Task: estimate the r2SCAN meta-GGA result for the antiphase boundary on (001) in Al3Sc (space group Pm-3m) (with a shift of 1/2[110]) (remark: rough).
Answer: dilatation normal to the fault plane 0.35 Å

Task: estimate the r2SCAN meta-GGA result for the (10-10) IDB* in zinc monosulfide (space group P6₃mc) (after sliding sideways from the ideal structure).
Answer: dilatation normal to the fault plane 0.074 Å

Task: estimate the r2SCAN meta-GGA result for the extrinsic-type stacking fault on the (0001) plane of osmium (space group P6₃/mmc) (remark: rough).
Answer: dilatation normal to the fault plane 0.12 Å

Q: What does r2SCAN meta-GGA give for the coherent (111) twin boundary in boron monoarsenide (space group F-43m) (a rotation twin, with 10×10²⁰ free holes per cm³)?
A: The dilatation normal to the fault plane is 0.023 Å.

Task: estimate the r2SCAN meta-GGA result for the (111) superlattice intrinsic stacking fault in Ir₃Ta (space group Pm-3m) (with a shift of 1/3[-1-12]) (remark: rough).
Answer: dilatation normal to the fault plane -0.03 Å

Task: estimate the r2SCAN meta-GGA result for the antiphase boundary with (110) as its boundary plane in boron nitride (space group F-43m) (after sliding sideways from the ideal structure, with 10×10²⁰ free holes per cm³).
Answer: dilatation normal to the fault plane 0.064 Å

Task: estimate the r2SCAN meta-GGA result for the 3-layer microtwin on (111) in iridium (space group Fm-3m) (both faces together) (remark: rough).
Answer: dilatation normal to the fault plane 0.01 Å

Task: estimate the r2SCAN meta-GGA result for the coherent (111) twin boundary in carborundum (space group F-43m) (a rotation twin).
Answer: dilatation normal to the fault plane 0.007 Å and electron potential-energy step across the fault, towards the cation face 0.128 eV